DFT results

r2SCAN-D4//PBE0-D3(BJ) predicts that the gas-phase reaction MoEt6 + NH3 → MoEt5(NH2) + C2H6 (remark: not checked against measurements; the barrier from the reactants' complex may be much higher) has a Δ‡H (one step, 298 K, from separated reactants) of 87.0 kJ mol⁻¹.
ωB97M-V//ωB97X-D3(BJ) predicts that the gas-phase protolysis SiH2Cl2 + (CH3)3CNH2 → SiHCl2NHC(CH3)3 + H2 (remark: this method missed its lab check on activation energies) has a singlet TS enthalpy relative to isolated reactants (T = 298 K) of 128.8 kJ mol⁻¹.
r2SCAN-D4//PBE0-D3(BJ) predicts that the gas-phase reaction ZrCl3(NHEt) → ZrHCl3 + HN=CHMe (remark: not checked against measurements; the saddle lies below the separated products) has an enthalpy of activation, ΔH‡, at T = 298 K for one step of 157.9 kJ mol⁻¹.
PBE0-D3(BJ)//ωB97X-D3(BJ) predicts that the gas-phase protolysis MoH2Cp2 + HI → MoHCp2I + H2 (remark: the same calculation in ωB97M-V missed its lab check on activation energies) has a singlet TS enthalpy relative to isolated reactants (T = 298 K) of 65.5 kJ mol⁻¹.
PBE0-D3(BJ) gives the gas-phase reaction CoHF → Co + HF (remark: not checked against measurements) an enthalpy of activation, ΔH‡, at T = 298 K for one step of 214.5 kJ mol⁻¹ and a molar entropy of activation for one step at 298 K and 1 bar of 17 J/(mol K).
r2SCAN-D4//PBE0-D3(BJ) gives the gas-phase reaction AsH2(NHtBu) → AsH2(NH2) + Me2C=CH2 (remark: not checked against measurements) an enthalpy of activation, ΔH‡, at T = 298 K for one step of 253.0 kJ mol⁻¹.
ωB97M-V//ωB97X-D3(BJ) predicts that the gas-phase reaction HfI4 + SiCl(OSiH3)3 → HfClI3 + SiI(OSiH3)3 (second reactant: a molecular model of a chloride; surface modeled: silica) (remark: not checked against measurements; another of the model's groups binds in the highest saddle, which may lie too low) has a singlet TS enthalpy relative to isolated reactants (T = 298 K) of 52.1 kJ mol⁻¹.
ωB97M(2)//PBE0-D3(BJ) predicts that the gas-phase reaction AlH(CH3)2 → AlH(CH2) + CH4 (remark: the same calculation in ωB97M-V missed its lab check on main-group barriers) has a ΔH‡ at 298 K for one step of 328.0 kJ mol⁻¹.
ωB97M(2)//PBE0-D3(BJ) gives the gas-phase reaction B(NEt2)3 + H2S → B(NEt2)2(SH) + HNEt2 (remark: not checked against measurements; the barrier from the reactants' complex may be much higher) a Δ‡H (one step, 298 K, from separated reactants) of 72.5 kJ mol⁻¹.
r2SCAN-D4//PBE0-D3(BJ) predicts that the gas-phase reaction SiBr4 + HF → SiFBr3 + HBr (remark: not checked against measurements; the barrier from the reactants' complex may be much higher) has a Δ‡H (one step, 298 K, from separated reactants) of 111.8 kJ mol⁻¹.
PBE0-D3(BJ) gives the gas-phase reaction Hf(OMe)3(OtBu) → Hf(OH)(OMe)3 + Me2C=CH2 (remark: not checked against measurements) an enthalpy of activation, ΔH‡, at T = 298 K for one step of 247.3 kJ mol⁻¹ and a molar entropy of activation for one step at 298 K and 1 bar of 5 J/(mol K).
PW6B95-D3(BJ)//ωB97X-D3(BJ) gives the bimolecular gas-phase abstraction step H + SiH4 → SiH3 + H2 (remark: the same calculation in ωB97M-V missed its lab check on activation energies) an activation enthalpy at 298 K relative to the separated reactants on the doublet surface of 5.2 kJ mol⁻¹.
ωB97M(2)//ωB97M-V gives the gas-phase reaction AlH2I → AlH + HI (remark: not checked against measurements) an enthalpy of activation, ΔH‡, at T = 298 K for one step of 264.5 kJ mol⁻¹.
ωB97M(2)//PBE0-D3(BJ) predicts that the gas-phase reaction Al(C2H5)2(acac) → Al(CH3C(O)CHC(CH2)O)(C2H5) + C2H6 (acac: acetylacetonate) (remark: the same calculation in ωB97M-V missed its lab check on main-group barriers) has a ΔH‡ at 298 K for one step of 226.1 kJ mol⁻¹.
r2SCAN-D4//PBE0-D3(BJ) gives the gas-phase reaction Mo(NEtMe)5 → MoH(NEtMe)4 + MeN=CHMe (remark: not checked against measurements) an enthalpy of activation, ΔH‡, at T = 298 K for one step of 109.1 kJ mol⁻¹.
CCSD(T)//PBE0-D3(BJ) gives the gas-phase reaction InH2(OEt) → InH2(OH) + C2H4 (remark: not checked against measurements) an enthalpy of activation, ΔH‡, at T = 298 K for one step of 253.8 kJ mol⁻¹.